DFT results

compound  symmetry  system  theory  remark  result
Ge4SSeTe2  Fmm2  -  LDA  doubtful: it includes the strain energy of another functional's geometry  E_f -0.1 eV/atom
tetragonal Lu2SnTe  I-42d  -  PBEsol  -  calculated lowest direct bandgap 0.291 eV
monoclinic Hf2TiS4Se2  Cm  +1% biaxial strain in the (001) plane, other dimensions held  rev-vdW-DF2  -  calculated lowest direct bandgap 0.315 eV
monoclinic V3W2  C2/m  -  HSE06  -  E_f -0.1 eV/atom